Simulation summary

## K₃I₂Br(10-12) surface in P-3m1, No. 164
r2SCAN results
ionization energy: 5.88 eV

## layered LiCrO2 in R-3m, (0001) surface
r²SCAN+U results
ionization energy: 2.75 eV

## La2Fe2Se5 in Cmc21, (010) surface
r2SCAN results
ionization energy: 5.12 eV

## MgZrN2 in R-3m, (10-14) surface
r2SCAN results
ionization energy: 4.19 eV

## beta-LiGaO₂(0 1 0) surface
r2SCAN results
ionization energy: 6.60 eV

## La₅Si₃O₁₃(10-10) surface in P6₃/m, No. 176
r2SCAN results
ionization energy: 4.09 eV

## Al2MoO6 in P42/mnm, (110) surface
r2SCAN results
ionization energy: 7.48 eV

## BaAg₂SiTe₄(0 1 0) surface in I222, No. 23
r²SCAN+rVV10 results
ionization energy: 4.91 eV